Calculated properties

PET-OMAD-S (machine-learned potential) gives the (10-10) surface of TaMo3N4 in P-3m1 (7.4 Å film) an E_surf of 1.96 J m-2.
BLYP predicts that a (001)-oriented gamma-TiCu surface (11.8 Å thick layer) has a work function Φ of 3.81 eV.
DFT (LDA) gives Ca1 Cd1 F4 in Pmmn a calculated band gap E_g of 3.86 eV.
PET-OMat-S (machine-learned potential) gives a (001)-oriented rutile VO2 surface in P4_2/mnm (6.8 Å thick layer) an E_surf of 1.52 J m-2.